Simulation summary

Q: What does PBEsol at r2SCAN's lattice give for the C(Si)-Vac(Si) associate in 4H-SiC (4H polytype, charge -2, Cs symmetry, local vibrational mode: the 3rd highest of 4 found about its light atoms, mainly a stretch of C-C, in a phonon gap) (remark: its lab check passed, but had no case like this; the ground state's spin is unsure; further local modes may be missing)?
A: The vibrational frequency in the harmonic approximation is 695 1/cm.

Q: What does r2SCAN+rVV10 give for the band of the rock of CH3 bonded to C (the higher in wavenumber of 2 such; 2 modes per cell) at the reacting site after the step O-H* + Hf(MeCp)2Me(OMe) → O-Hf(MeCp)2Me* + MeOH on α-cristobalite SiO2(101) with 4.9 single silanols per nm² (1.6 nm² cell) (remark: such values missed their lab check in r2SCAN+rVV10; the product may have lower forms)?
A: The intensity-weighted centroid of the harmonic frequencies is 1045 1/cm and the ω_harm (D in place of H) is 858 1/cm.

Q: What does GGA-PBEsol give for the band of the O-H stretch of hydrogen-bonded OH bonded to two Al (the lower in wavenumber of 2 such; one mode per cell) at the reacting site after the step O-H* + O-HfCl3* → (O)2HfCl2* + HCl (earlier: HfCl4 binds at O-H and loses Cl as HCl) on (0001)-oriented α-Al2O3 with a hydroxylated surface (15.3 bridging OH sites/nm²) (1.4 nm² cell) (remark: such values missed their lab check in r2SCAN+rVV10; the product may have lower forms)?
A: The vibrational frequency in the harmonic approximation is 3396 1/cm.

Q: What does r²SCAN give for the H(i)-H(i) associate in cubic CaF2 (charge 0, D3d symmetry, local vibrational mode: the 3rd highest of 3, mainly a rattling of the whole H2 molecule)?
A: The vibrational frequency in the harmonic approximation is 618 1/cm and the harmonic frequency with both H atoms of the defect replaced by D is 465 1/cm.

Q: What does rev-vdW-DF2 give for the band of the antisymmetric Mo-O stretch of O bonded to three Mo (the higher in wavenumber of 2 such; one mode per cell) at the reacting site after the step OMe* → O* + CH3* (earlier: OMe is adsorbed alone) on bare Mo(110) (1.1 nm² cell) (remark: such values missed their lab check in r2SCAN+rVV10; the product may have lower forms)?
A: The vibrational frequency in the harmonic approximation is 401 1/cm.

Q: What does r²SCAN give for the C(O)-Ti(Hf) associate in HfO2 [#29] (charge +2, at a 3-fold site of O, C1 symmetry, local vibrational mode: the only one) (remark: its lab check passed, but had no case like this)?
A: The vibrational frequency in the harmonic approximation is 953 1/cm and the harmonic frequency with ¹³C substituted for ¹²C at the defect C atom is 926 1/cm.

Task: estimate the rev-vdW-DF2 result for the band of the N-H stretch of weakly hydrogen-bonded NH bonded to two Si (one mode per cell) at the reacting site before the step N-H* + Ru(EtCp)(dmpd) → N-Ru(EtCp)* + Hdmpd (dmpd = 2,4-dimethylpentadienyl) on β-Si3N4(0001) with 6.0 NH2/nm² and 6.0 NH/nm² (1.5 nm² cell) (remark: such values missed their lab check in r2SCAN+rVV10).
Answer: vibrational frequency in the harmonic approximation 3261 1/cm

Task: estimate the r2SCAN+rVV10 result for the band of the Ru-O stretch of O bonded to Hf and three Ru (3 modes per cell) at the reacting site after the step Hf(NMe2)4 → Hf(NMe2)3* + NMe2* on (2×2)-O/Ru(0001), 0.25 ML in hcp hollow sites (1.0 nm² cell) (remark: such values missed their lab check in r2SCAN+rVV10; the product may have lower forms).
Answer: intensity-weighted centroid of the harmonic frequencies 497 1/cm and ω_harm (D in place of H) 498 1/cm

Q: What does r2SCAN+rVV10 give for the band of the wag of H bonded to B and Ge (mixed with the rock of BH2 bonded to two Ge; twist of BH2 bonded to two Ge; one mode per cell) at the reacting site after the step B2H6(g) → BH3* + BH3(g) (at two bonded surface atoms (bare Ge and bare Ge)) on otherwise H-saturated Ge(110) surface (1.4 nm² cell) (remark: the product may have lower forms)?
A: The vibrational frequency in the harmonic approximation is 446 1/cm and the ω_harm (D in place of H) is 330 1/cm.

Q: What does RPBE at r2SCAN's lattice give for N on O's site next to Zn on Ga's site in beta-Ga2O3 [C2/m] (charge +3, at a 4-fold site of Ga and a 3-fold site of O, C1 but nearly Cs symmetry, local vibrational mode: the highest of 2) (remark: its lab check passed, but had no case like this)?
A: The vibrational frequency in the harmonic approximation is 984 1/cm.

Task: estimate the rev-vdW-DF2 result for the band of the skeletal bend at N bonded to two C and Si (mixed with the motion of the slab's own bonds; one mode per cell) at the reacting site after the step HfCp(NMe2)3 → Hf(C5H5)(NMe2)2* + NMe2* on Si(100)-p(2×2) (clean, buckled dimers) (1.2 nm² cell) (remark: the product may have lower forms).
Answer: vibrational frequency in the harmonic approximation 379 1/cm

Q: What does r²SCAN give for the O(P)-P(In) associate in InP (charge +1, C3v symmetry, local vibrational mode: the 3rd highest of 7 found about its light atoms) (remark: further local modes may be missing)?
A: The vibrational frequency in the harmonic approximation is 370 1/cm and the harmonic vibrational frequency (64-site supercell, single k-point) is 373 1/cm.

Task: estimate the r2SCAN+rVV10 result for the band of the rock of NH2 bonded to Hf (2 modes per cell) at the reacting site after the step N-H* + N-Hf(NH2)3* → (N)2Hf(NH2)2* + NH3 (earlier: HfCl4 binds at N-H and loses Cl as HCl, then NH3 replaces the grafted group's Cl with NH2, releasing HCl (three times)) on AlN(10-10) passivated with one NH2 group on every outermost Al and one H atom on every outermost N (0.9 nm² cell) (remark: the product may have lower forms; less sure, as it couples to atoms that were held).
Answer: intensity-weighted centroid of the harmonic frequencies 548 1/cm

Task: estimate the r2SCAN+rVV10 result for a gain peak (mostly the bend of NH bonded to C and two W; the lower in wavenumber of 2 such) in the infrared difference spectrum (after less before, reacting groups only, field normal to the surface, 20 cm-1 line width) of the step aniline → NHPh* + H* (aniline dissociates at a bond to H) on adsorbate-free W(110) (1.1 nm² cell) (remark: such values missed their lab check in r2SCAN+rVV10; the product may have lower forms).
Answer: vibrational frequency in the harmonic approximation 1201 1/cm

Q: What does rev-vdW-DF2 give for the band of the rock of CH3 bonded to N (the lower in wavenumber of 2 such; 3 modes per cell) at the reacting site after the step SiMe3(NMe2) → SiMe3* + NMe2* on bare GaAs(110) (1.4 nm² cell) (remark: the product may have lower forms)?
A: The intensity-weighted centroid of the harmonic frequencies is 1073 1/cm.

Task: estimate the r²SCAN result for the Al(Zn)-Na(Zn) associate in ZnO (charge 0, C1 symmetry, local vibrational mode: the highest of 7, mainly a stretch of O-Al) (remark: its lab check passed, but had no case like this).
Answer: vibrational frequency in the harmonic approximation 765 1/cm and ω_harm (¹⁶O→¹⁸O, one O at 1.75 Å from defect Al) 740 1/cm

Task: estimate the r2SCAN+rVV10 result for the band of the symmetric Si-Cl stretch of Cl bonded to Si (mixed with the skeletal bend at Si bonded to two Cl, O and Si; the 3rd highest in wavenumber of 3 such; one mode per cell) at the reacting site before the step O-H* + O-Si(SiCl3)Cl2* → (O)2Si(SiCl3)Cl* + HCl (earlier: Si2Cl6 binds at O-H and loses Cl as HCl; SiCl3 = trichlorosilyl) on amorphous InGaZnO4 with 6.9 OH per nm² (1.2 nm² cell) (remark: such values missed their lab check in r2SCAN+rVV10; one small patch, and a learned potential made the glass).
Answer: vibrational frequency in the harmonic approximation 368 1/cm and ω_harm (D in place of H) 366 1/cm